EtOH adsorbed on bare Si0.5Ge0.5(100), with buckled dimers (p(2×2)), coverage 0.82 per nm², intact / ωB97M-V//r2SCAN+rVV10 (remark: the same calculation in r2SCAN+rVV10 missed its lab check; one random arrangement of the alloy) / adsorption energy (negative if bound) -1.42 eV
TaCl5 adsorbed on germanium (100)-(2×1) terminated with one Cl per dimer atom, molecular adsorption, coverage 0.78 nm⁻² / ωB97M-V//r2SCAN+rVV10 (remark: not checked against measurements) / adsorption energy (negative if bound) -0.48 eV
Cl(ads) on Ir(111) predosed with O to 5.8 atoms per nm², 1.03 nm² of surface per periodic cell / optB88-vdW//rev-vdW-DF2 (remark: the same calculation in rev-vdW-DF2 missed its lab check on clean surfaces) / adsorption energy (negative if bound) -2.92 eV / change in adsorption energy from the clean surface (positive if weaker) 0.20 eV
1,3-dimethylimidazol-2-ylidene adsorbed on bare Cu(111), molecular adsorption, coverage 1.14 nm⁻² / r2SCAN+rVV10 (remark: this method missed its lab check) / adsorption energy (negative if bound) -1.76 eV
SiH4 on the (110) surface of molybdenum precovered with 4.5 N(CH3)2 species per nm², 1.12 nm² of surface per periodic cell / optB88-vdW//rev-vdW-DF2 (remark: the same calculation in rev-vdW-DF2 missed its lab check on clean surfaces; the layer rearranges into a higher form than its reference, and a lower one may exist; an adsorbed state may be short-lived; it may split as it lands) / adsorption energy (negative if bound) -0.86 eV / change in adsorption energy from the clean surface (positive if weaker) 1.40 eV
CH3Cl on the Al/Ir-terminated (110) surface of IrAl / optB88-vdW//rev-vdW-DF2 (remark: the same calculation in rev-vdW-DF2 missed its lab check) / adsorption energy (negative if bound) -0.43 eV / formation energy (against CH4(g), HCl(g) and H2(g)) 0.40 eV
AlMe3 adsorbed on fluorinated monoclinic HfO2(-111), with 18.3 F per nm², molecular adsorption, coverage 0.76 nm⁻² / r2SCAN+rVV10 (remark: not checked against measurements; partly dissociated, with a bond stretched by over 18%; counts from the monomer, though the vapour can be largely dimers; the surface is metastable, as it has a lower form; at best metastable, as a reacted form is lower in r2SCAN+rVV10; a bond of the surface opens) / adsorption energy (negative if bound) -0.94 eV
NH3 adsorbed on bare rutile GeO2(110), coverage 0.93 per nm², intact / ωB97M-V//r2SCAN+rVV10 (remark: depends on the slab's thickness) / adsorption energy (negative if bound) -1.96 eV
atomic S adsorbed on amorphous SiO2 with 4.1 OH per nm², coverage 0.69 per nm² / r2SCAN+rVV10 (remark: this method missed its lab check; one small patch, and a learned potential made the glass; the surface is metastable, as it has a lower form; a bond of the surface opens) / adsorption energy (negative if bound) -1.59 eV
SiMe3Cl adsorbed on fluorinated monoclinic ZrO2(-111), with 18.0 F per nm², coverage 0.75 per nm², intact / rev-vdW-DF2//r2SCAN+rVV10 (remark: not checked against measurements; the surface is metastable, as it has a lower form; a bond of the surface opens) / adsorption energy (negative if bound) -0.53 eV
Si(OEt)4 adsorbed on bare amorphous InGaZnO4, molecular adsorption, coverage 0.86 nm⁻² / RPBE-D3//r2SCAN+rVV10 (remark: not checked against measurements; one small patch, and a learned potential made the glass; at best metastable, as a reacted form is lower in r2SCAN+rVV10) / adsorption energy (negative if bound) -1.83 eV
H2O2 on amorphous Si3N4 (4.3 NH2 and 4.3 NH per nm²), molecular adsorption, coverage 0.86 nm⁻² / RPBE-D3//r2SCAN+rVV10 (remark: not checked against measurements; one small patch, and a learned potential made the glass; the surface is metastable, as it has a lower form) / adsorption energy (negative if bound) -0.93 eV
RuCl3 adsorbed on CsCl-type RuSi(110) with Ru/Si termination / rev-vdW-DF2 (remark: this method missed its lab check) / adsorption energy (negative if bound) -4.37 eV / formation energy (against Ru(s), HCl(g) and H2(g)) -1.65 eV
SiF3CH3 on Si-terminated C54-TiSi2(111) / rev-vdW-DF2 (remark: this method missed its lab check) / adsorption energy (negative if bound) -0.27 eV / formation energy (against CH4(g), SiH4(g), HF(g) and H2(g)) -4.14 eV
SiMe4 adsorbed on hydroxylated bixbyite Y2O3(111), with 3.1 bridging OH per nm², molecular adsorption, coverage 0.52 nm⁻² / r2SCAN+rVV10 (remark: not checked against measurements) / adsorption energy (negative if bound) -0.58 eV
HNEtMe adsorbed on bare CoSi2(111), ending in a Si-Co-Si trilayer, coverage 0.91 per nm², intact / rev-vdW-DF2 (remark: not checked against measurements) / adsorption energy (negative if bound) -1.36 eV
XeF2 bound to hydroxylated α-Al2O3(0001), areal density of bridging OH 15.3/nm², molecular adsorption, coverage 0.73 nm⁻² / ωB97M-V//r2SCAN+rVV10 (remark: not checked against measurements) / adsorption energy (negative if bound) -0.56 eV
Al(CH3)3* on Ru(0001) / optB88-vdW//rev-vdW-DF2 (remark: the same calculation in rev-vdW-DF2 missed its lab check; some starts fell apart, so it may be short-lived) / adsorption energy (negative if bound) -1.74 eV / formation energy (against Al(s), CH4(g) and H2(g)) 0.09 eV
SiMe3Cl adsorbed on fluorinated rutile TiO2(110), with 5.2 terminal F and 5.2 bridging F per nm², molecular adsorption, coverage 0.87 nm⁻² / ωB97M-V//r2SCAN+rVV10 (remark: not checked against measurements; depends on the slab's thickness; the surface is metastable, as it has a lower form) / adsorption energy (negative if bound) -0.41 eV
HCl adsorbed on TiN(111) whose next N layer is made up entirely of O, with one H per three O, attached to O, molecular adsorption, coverage 1.08 nm⁻² / rev-vdW-DF2 (remark: not checked against measurements; an idealized termination) / adsorption energy (negative if bound) -0.53 eV
HF on Al-terminated γ-TiAl(110) / optB88-vdW//rev-vdW-DF2 (remark: the same calculation in rev-vdW-DF2 missed its lab check; some starts fell apart, so it may be short-lived) / adsorption energy (negative if bound) -0.27 eV
CH3Cl on the Ni/Si-terminated (111) surface of NiSi / rev-vdW-DF2 (remark: this method missed its lab check) / adsorption energy (negative if bound) -0.39 eV / formation energy (against CH4(g), HCl(g) and H2(g)) 0.45 eV
Al(CH3CH(CH2)CH3)2(N(CH3)2) adsorbed on Al-terminated Al3Ta(110) / optB88-vdW//rev-vdW-DF2 (remark: the same calculation in rev-vdW-DF2 missed its lab check) / adsorption energy (negative if bound) -2.13 eV / formation energy (against Al(s), CH4(g), NH3(g) and H2(g)) 4.33 eV
atomic Cl adsorbate/Al3Sc(111) (mixed Al/Sc termination) / RPBE//rev-vdW-DF2 (remark: the same calculation in rev-vdW-DF2 missed its lab check) / adsorption energy (negative if bound) -3.52 eV / formation energy (against HCl(g) and H2(g)) -1.32 eV
cyclo-CH2CH2CH2CHCH adsorption structure on Ni(111) / optB88-vdW//rev-vdW-DF2 (remark: the same calculation in rev-vdW-DF2 missed its lab check) / adsorption energy (negative if bound) -1.09 eV / formation energy (against CH4(g) and H2(g)) 3.71 eV
TiCl4 adsorbed on hydroxylated β-Ga2O3(010), with 5.8 terminal OH and 5.8 bridging OH per nm², coverage 0.73 per nm², intact / RPA+rSE@PBEsol//r2SCAN+rVV10 (remark: not checked against measurements) / adsorption energy (negative if bound) -1.99 eV
Al/Rh-terminated RhAl(110) surface with adsorbed Al(CH3CH(CH2)CH3)2F / RPBE//rev-vdW-DF2 (remark: the same calculation in rev-vdW-DF2 missed its lab check) / adsorption energy (negative if bound) -0.33 eV / formation energy (against Al(s), CH4(g), HF(g) and H2(g)) 4.71 eV
SiMe3Cl adsorbed on Si(111), with one CH3 on each top Si atom, molecular adsorption, coverage 0.87 nm⁻² / ωB97M-V//r2SCAN+rVV10 (remark: not checked against measurements) / adsorption energy (negative if bound) -0.35 eV
SiHMe3 adsorbed on 4H-SiC(0001), with one OH on each top Si atom, molecular adsorption, coverage 1.02 nm⁻² / HSE06-D3//r2SCAN+rVV10 (remark: not checked against measurements; an idealized termination) / adsorption energy (negative if bound) -0.39 eV
CH3NC(CH3)NCH2 surface species on ScSi(010) with Sc and Si in the topmost layer (axis lengths c < a < b) / r2SCAN+rVV10//rev-vdW-DF2 (remark: the same calculation in rev-vdW-DF2 missed its lab check; the program warned about an electronic state) / adsorption energy (negative if bound) -3.52 eV / formation energy (against CH4(g), NH3(g) and H2(g)) 3.40 eV
(3-dimethylaminopropyl)dimethylindium adsorbed on hydroxylated wurtzite ZnO(10-10), with 3.0 terminal OH, 3.0 bridging OH and 3.0 H2O per nm², molecular adsorption, coverage 0.75 nm⁻² / r2SCAN+rVV10 (remark: not checked against measurements) / adsorption energy (negative if bound) -0.86 eV
RuCpEt(CO)2 adsorbed on bare Co(0001), molecular adsorption, coverage 0.68 nm⁻² / rev-vdW-DF2 (remark: the same calculation in r2SCAN+rVV10 missed its lab check) / adsorption energy (negative if bound) -2.09 eV